DFT results

PdSe (space group P42/mbc) by DFT (r2SCAN) -> number of 4d electrons per palladium atom in filled states 9.0, normalized first moment of the occupied Pd 4d projected density of states about the VBM -2.35 eV, number of 4p electrons per selenium atom in filled states 4.3, normalized first moment of the occupied Se 4p projected density of states about the VBM -3.36 eV
Ba2YAg5S6 (space group C2/m) by DFT (r2SCAN) -> number of 4d electrons per silver atom in filled states 9.8, normalized first moment of the occupied Ag 4d projected density of states about the VBM -3.61 eV, number of 5p electrons per barium atom in filled states 6.0, normalized first moment of the occupied Ba 5p projected density of states about the VBM -12.70 eV, number of 4d electrons per yttrium atom in filled states 1.8, number of 3p electrons per sulfur atom in filled states 5.1